Simulation summary

## monoclinic RbCl$_{2}$F(010) surface (space group Cm), t$_{film}$ = 11.5 Å
LDA results
theoretical E$_{g}$ (direct): 2.615 eV

## CaI2 (space group R-3m), sheet, 2 layers
HSE06+D3 results
theoretical E$_{g}$ (direct): 5.473 eV

## Cu2HgGeSe2Te2 (space group Fmm2), (110) surface, 11.9 Å film
HSE12 results
theoretical E$_{g}$ (direct): 0.801 eV

## RbK2SnSb3 (010) (space group Cm), 4.3 Å thick film
HISS+SOC results
theoretical E$_{g}$ (direct): 0.592 eV

## SrYAuSe$_{3}$, (010) slab, roughly 8 angstroms thick, using the ordered phase's crystallographic axes, outermost selenium atoms replaced by sulfur
HISS+SOC results
theoretical E$_{g}$ (direct): 3.189 eV

## monoclinic Ba$_{2}$CN$_{2}$Br$_{2}$(010) surface (space group C2/m), t$_{film}$ = 4.6 Å
TASK results
remark: doubtful: the result may have an error that comes from the set-up or the analysis
theoretical E$_{g}$ (direct): 5.055 eV

## PbSnTe$_{2}$, (11-20) slab, roughly 9 Å in thickness, a {110} face of the cubic parent, outermost tellurium substituted with sulfur
HSE results
theoretical E$_{g}$ (direct): 1.315 eV

## tetragonal Rb$_{2}$CuAuCl$_{6}$(100) surface (space group I4/mmm), t$_{film}$ = 7.0 Å
HSE results
theoretical E$_{g}$ (direct): 2.074 eV

## orthorhombic Te$_{2}$SeO$_{7}$ (space group Pmn2$_{1}$), 2D form, thickness 1 layer
HSE06+D3(BJ) results
theoretical E$_{g}$ (direct): 4.831 eV
harmonic mean of the directional hole effective masses: 1.509 m_e

## HfGeO4 (space group P4/nbm), (100) surface, 12.7 Å film
HSE results
theoretical E$_{g}$ (direct): 5.501 eV

## trigonal Ti$_{3}$Pt$_{2}$NiGe$_{3}$ (space group P3m1)
LDA results
theoretical E$_{g}$ (direct): 1.227 eV

## monoclinic Lu$_{2}$Ge$_{2}$O$_{7}$ (space group C2/m)
HLE16 results
theoretical E$_{g}$ (direct): 5.156 eV